Within r2SCAN+rVV10, an O atom (bonded to C and Si) of intact adsorbed SiPh(OMe)3 on amorphous Al2O3 with 7.2 OH per nm² (coverage 0.45 per nm²) (remark: one small patch, and a learned potential made the glass; the surface is metastable, as it has a lower form) is found to have a bonded O–C distance of 1.44 angstrom, a bonded O–Si distance of 1.62 angstrom and a height h above the top non-H atom of the adsorbate-free slab of 2.3 angstrom.